As measured, B6As (R-3m) has a density of 3.583 g/cm³ (boron carbide type, rhombohedral, 300 K, X-ray). When B6As (space group R-3m) is calculated with r²SCAN+rVV10, the density is 3.61 g/cm³, the energy above competing phases is -178 meV/atom and the cohesive energy is 6.05 eV/atom.
We ran DFT (r2SCAN) on Sc2SbTe (space group P-6m2) and found that its density is 5.43 g/cm³, its energy above competing phases is -11 meV/atom, its cohesive energy is 4.49 eV/atom and its states at Fermi level is 0.46 per eV per atom.
Experimentally, HfO2 (monoclinic, P21/c) has a cohesive energy of 7.81 eV per atom (atomization enthalpy at 298 K, thermochemical cycle). Experimentally, HfO2 (phase not stated) has a density of 10.2 g/cm³. When HfO2 (space group P42/nmc) is calculated with DFT (r2SCAN), the density is 10.50 g/cm³, the energy above competing phases is 48 meV/atom and the cohesive energy is 7.77 eV/atom.
We ran DFT (r2SCAN) on Nd5CoTe2 (space group Pbam, No. 55) and found that its density is 7.37 g/cm³, its energy above competing phases is 1 meV/atom and its states at Fermi level is 0.76 per eV per atom.
We ran r²SCAN+rVV10 on Sr3AsP2 (space group P-62m, No. 189) and found that its density is 3.82 g/cm³, its energy above competing phases is 9 meV/atom and its cohesive energy is 3.93 eV/atom.
We ran DFT (r2SCAN) on Ni4Au2Si7 (space group C2/m, No. 12) and found that its density is 7.66 g/cm³, its energy above competing phases is -2 meV/atom, its cohesive energy is 4.79 eV/atom and its states at Fermi level is 0.14 per eV per atom.
We ran r²SCAN+U on V2SiO4 (space group Fd-3m, No. 227) and found that its density is 4.61 g/cm³ and its energy above competing phases is -43 meV/atom.
When Sc3GeS2 (space group C2/m, No. 12) is calculated with DFT (r2SCAN), the density is 3.97 g/cm³, the energy above competing phases is 7 meV/atom and the states at Fermi level is 0.29 per eV per atom.
We ran DFT (r2SCAN) on IrAl3 (space group P6_3/mmc, No. 194) and found that its density is 7.42 g/cm³, its energy above competing phases is -15 meV/atom, its cohesive energy is 5.22 eV/atom and its states at Fermi level is 0.22 per eV per atom.
We ran r²SCAN+rVV10 on BiSc4Te3 (space group I4/mmm, No. 139) and found that its density is 6.27 g/cm³, its energy above competing phases is 60 meV/atom, its cohesive energy is 4.55 eV/atom and its states at Fermi level is 0.62 per eV per atom.
When HfZr2N4 (space group Pnma, No. 62) is calculated with r²SCAN+rVV10, the density is 8.11 g/cm³, the energy above competing phases is -5 meV/atom and the cohesive energy is 7.31 eV/atom.
We ran r²SCAN+rVV10 on Tl3BSe2S (space group P2_1/m, No. 11) and found that its density is 7.30 g/cm³, its energy above competing phases is 20 meV/atom and its cohesive energy is 3.54 eV/atom.
When ScHf (space group P-3m1, No. 164) (ISPIN = 1) is calculated with DFT (r2SCAN), the density is 7.91 g/cm³, the cohesive energy is 5.17 eV/atom and the states at Fermi level is 1.498 per eV per atom.
When CuZnW2O8 (space group P1, No. 1) is calculated with DFT (r2SCAN), the density is 7.83 g/cm³, the energy above competing phases is 8 meV/atom and the cohesive energy is 5.63 eV/atom.
We ran r²SCAN+rVV10 on MgZnSeS (space group P3m1, No. 156) and found that its density is 3.69 g/cm³, its energy above competing phases is 39 meV/atom and its cohesive energy is 3.54 eV/atom.
We ran DFT (r2SCAN) on BaMg2O3 (space group Immm, No. 71) and found that its density is 4.90 g/cm³, its energy above competing phases is 46 meV/atom and its cohesive energy is 5.19 eV/atom.